First-principles data

Crystal & Case & Theory & Remark & Result \\
\hline
In-Ga-O in the amorphous phase (In:Ga at. ratio 1:5) & Ga atom (neighbours O at 1.89, 1.91, 1.93, 1.99 and 2.09 Å; nearest metal Ga at 2.94 Å; 4.52 Å from the defect) at an O vacancy holding one H (charge 0; as H on metal; the missing O was bonded to 3 Ga; nearest metals Ga at 1.8 Å, Ga at 2.1 Å, Ga at 2.1 Å, In at 3.2 Å and Ga at 3.4 Å) & HSE06 on r2SCAN geometries & not checked against measurements; a learned potential made the glass; it may ionize in a larger cell; this method's Ga and In couplings were 30 to 70% too small in two measured radicals; the isotropic part lacks core polarization; this form is never the stable one in HSE06 & A$_{iso}$(⁶⁹Ga) 126 MHz; principal hyperfine parameter A$_{ii}$(⁶⁹Ga), smallest by absolute value 123 MHz; intermediate-magnitude ⁶⁹Ga A-tensor principal component 123 MHz; ⁶⁹Ga hyperfine tensor eigenvalue of greatest magnitude 133 MHz \\
a-In–Ga–Zn–O with cation ratio In:Ga:Zn = 3:2:1 & metal with the most spin at an O vacancy holding one H (charge 0; with one electron trapped on metals) & r2SCAN & not checked against measurements; a learned potential made the glass; this method's Ga and In couplings were 30 to 70% too small in two measured radicals; the isotropic part lacks core polarization; such forms are almost never the stable ones; some sites may ionize in a larger cell; some sites have a separate and much higher structure than the next lower charge's & mean isotropic hyperfine constant a$_{iso}$ for ⁶⁹Ga over 6 sites where that is Ga 1933 MHz; A$_{iso}$(⁶⁹Ga), minimum over 6 sites where that is Ga 1207 MHz; highest isotropic ⁶⁹Ga hyperfine coupling constant among 6 sites where that is Ga 3009 MHz; site-to-site 1σ variation in the isotropic hyperfine coupling of ⁶⁹Ga over the 6 sites where that is Ga 701 MHz \\
Ga-Zn-O in the amorphous phase (Ga:Zn at. ratio 2:1) & Ga atom (neighbours O at 1.83, 1.84, 1.91, 1.92 and 2.32 Å; nearest metal Zn at 3.08 Å; 4.8 Å from the defect) at an O vacancy holding one H (charge 0; as H on metal; the missing O was bonded to 2 Ga and 2 Zn; nearest metals Zn at 1.9 Å, Ga at 2.0 Å, Zn at 2.4 Å, Ga at 2.4 Å and Zn at 3.4 Å) & HSE06 on r2SCAN geometries & not checked against measurements; a learned potential made the glass; it may ionize in a larger cell; this method's Ga and In couplings were 30 to 70% too small in two measured radicals; the isotropic part lacks core polarization; this form is never the stable one in HSE06 & A$_{iso}$(⁶⁹Ga) 122 MHz; principal hyperfine parameter A$_{ii}$(⁶⁹Ga), smallest by absolute value 118 MHz; intermediate-magnitude ⁶⁹Ga A-tensor principal component 118 MHz; ⁶⁹Ga hyperfine tensor eigenvalue of greatest magnitude 129 MHz \\
a-InGaZnO$_{4}$ cooled at a rate of 3 × 10¹² K/s & Ga atom (neighbours O at 1.80, 1.82 and 1.83 Å; nearest metal Ga at 2.59 Å; 1.74 Å from the defect) at an O vacancy holding one H (charge 0; as H on metal; the missing O was bonded to 3 Ga; nearest metals Ga at 1.7 Å, Ga at 1.9 Å, Ga at 2.2 Å, Ga at 3.0 Å and Zn at 3.4 Å) & HSE06 on r2SCAN geometries & not checked against measurements; a learned potential made the glass; this method's Ga and In couplings were 30 to 70% too small in two measured radicals; the isotropic part lacks core polarization; this form is never the stable one in HSE06 & A$_{iso}$(⁶⁹Ga) 589 MHz; principal hyperfine parameter A$_{ii}$(⁶⁹Ga), smallest by absolute value 535 MHz; intermediate-magnitude ⁶⁹Ga A-tensor principal component 540 MHz; ⁶⁹Ga hyperfine tensor eigenvalue of greatest magnitude 692 MHz \\
In-Ga-O in the amorphous phase (In:Ga at. ratio 1:2) & Ga atom (neighbours O at 1.81, 1.85, 1.98 and 1.98 Å; nearest metal In at 2.90 Å; 4.48 Å from the defect) at an O vacancy holding one H (charge 0; as H on metal; the missing O was bonded to 1 In and 2 Ga; nearest metals Ga at 1.7 Å, Ga at 1.9 Å, Ga at 3.0 Å, Ga at 3.2 Å and In at 3.3 Å) & r2SCAN & not checked against measurements; a learned potential made the glass; it may ionize in a larger cell; this method's Ga and In couplings were 30 to 70% too small in two measured radicals; the isotropic part lacks core polarization; this form is never the stable one in HSE06 & A$_{iso}$(⁶⁹Ga) 1058 MHz; principal hyperfine parameter A$_{ii}$(⁶⁹Ga), smallest by absolute value 1015 MHz; intermediate-magnitude ⁶⁹Ga A-tensor principal component 1017 MHz; ⁶⁹Ga hyperfine tensor eigenvalue of greatest magnitude 1143 MHz \\
amorphous In-Ga-Zn oxide (In:Ga:Zn = 1:3:2) & Ga atom (neighbours O at 1.86, 1.88 and 2.01 Å; nearest metal Zn at 2.61 Å; 2.84 Å from the defect) with the most spin in its sphere at an O vacancy holding one H (charge 0; as H on metal; the missing O was bonded to 1 In and 2 Ga; nearest metals Ga at 1.7 Å, In at 2.2 Å, Ga at 2.8 Å, Ga at 2.8 Å and Ga at 3.3 Å) & HSE06 on r2SCAN geometries & not checked against measurements; a learned potential made the glass; this method's Ga and In couplings were 30 to 70% too small in two measured radicals; the isotropic part lacks core polarization; this form is never the stable one in HSE06 & A$_{iso}$(⁶⁹Ga) 3573 MHz; principal hyperfine parameter A$_{ii}$(⁶⁹Ga), smallest by absolute value 3496 MHz; intermediate-magnitude ⁶⁹Ga A-tensor principal component 3496 MHz; ⁶⁹Ga hyperfine tensor eigenvalue of greatest magnitude 3728 MHz \\
amorphous Ga-Zn oxide (Ga:Zn = 1:1) & Ga atom (neighbours O at 1.82, 1.83, 1.83 and 1.86 Å; nearest metal Ga at 3.00 Å; 4.67 Å from the defect) at an O vacancy holding one H (charge 0; as H on metal; the missing O was bonded to 3 Ga; nearest metals Ga at 1.9 Å, Ga at 2.0 Å, Ga at 2.4 Å, Zn at 2.9 Å and Zn at 3.4 Å) & r2SCAN & not checked against measurements; a learned potential made the glass; it may ionize in a larger cell; this method's Ga and In couplings were 30 to 70% too small in two measured radicals; the isotropic part lacks core polarization; this form is never the stable one in HSE06 & A$_{iso}$(⁶⁹Ga) 114 MHz; principal hyperfine parameter A$_{ii}$(⁶⁹Ga), smallest by absolute value 111 MHz; intermediate-magnitude ⁶⁹Ga A-tensor principal component 112 MHz; ⁶⁹Ga hyperfine tensor eigenvalue of greatest magnitude 118 MHz \\